First-principles data

compound; symmetry; system; functional; result
ZrIr2Au; P4/mmm; -1% uniaxial strain along [001]; v2-sregTM; "density of states within about 0.2 eV of the Fermi level 0.743 states/eV per atom; mean Fermi velocity 3.414 10⁵ m/s"
HfZr2Ti2O10 (hafnium zirconium titanium oxide); No. 160; at 10 GPa; DFT-HSE06; computed band gap 3.40 eV
CoPtMn2; I-4m2; -; DFT-r2SCAN; volume 14.1 Å³ per atom
intermetallic MgTaBi; No. 129; on the lattice of MgHfBi; LAK; computed band gap 0.00 eV
CsKSeF6; P312; -; DFT-HSE06; volume 22.9 Å³ per atom
Y2NiZn; P21/m; -0.8% uniaxial strain along [001]; mBEEF; density of states within about 0.2 eV of the Fermi level 0.838 states/eV per atom
intermetallic SrCa3Mg4; No. 123; -; DFT-PBEsol; "lattice constant a 5.621 Å; lattice constant c 7.972 Å; density 2.011 g/cm³; mean distance to the nearest neighbour 3.422 Å"
C4H2N2O4; No. 14; at 4.5 GPa; rVV10; volume 8.6 Å³ per atom
Ca2H3Br; No. 164; -0.8% uniaxial strain along [0001]; DFT-PBEsol; volume 14.3 Å³ per atom
Ti6IrBi; Pm-3; at 3 GPa; r2SCAN+SOC; density of states within about 0.2 eV of the Fermi level 0.985 states/eV per atom
MgSnSi2O6; R-3; R3 order with 75% unlike pairs; r2SCAN+rVV10; formation energy -2.57 eV per atom
NaIn4I5 (sodium indium iodide); No. 166; -; DFT-PBEsol; elastic Debye temperature 119.2 K